Calculated properties

Compound; Symmetry; Method; Mean plasma frequency [eV]
rhombohedral Ni3P; R3; PBEsol, from the Fermi surface; 1.65
rhombohedral RbTi3Bi3Te; R-3m; r2SCAN, from the Fermi surface; 2.39
hexagonal Ti2GaO; P63/mmc; r2SCAN+rVV10, from the Fermi surface; 2.77
triclinic TaNb4Te4; P-1; r2SCAN, from the Fermi surface; 1.57
HfNiSi; Pnma; r2SCAN, from the Fermi surface; 1.11
tetragonal Ba3SbF4; P4/mmm; r2SCAN+rVV10, from the Fermi surface; 2.93
monoclinic BaMo2As2; Cm; r2SCAN+rVV10, from the Fermi surface; 1.37
α2-Au3Zn; -; r2SCAN+rVV10, from the Fermi surface; 4.79
orthorhombic Li2PdPt; Pnma; r2SCAN+rVV10, from the Fermi surface; 6.39
Ti2Mo3Si3; P1; r2SCAN+rVV10, from the Fermi surface; 1.73
hexagonal Y5Ru3; P63/mcm; r2SCAN, from the Fermi surface; 2.68
CaCu5-type YNi5; -; r2SCAN, from the Fermi surface; 4.39
SrInGe; Pnma; r2SCAN+rVV10, from the Fermi surface; 3.68
tetragonal NdIr4B4; P42/n; r2SCAN+rVV10, from the Fermi surface; 2.48
NbPtGe; Pnma; r2SCAN, from the Fermi surface; 2.70
orthorhombic Y3Ni2Ru4Sn5; Immm; r2SCAN, from the Fermi surface; 2.58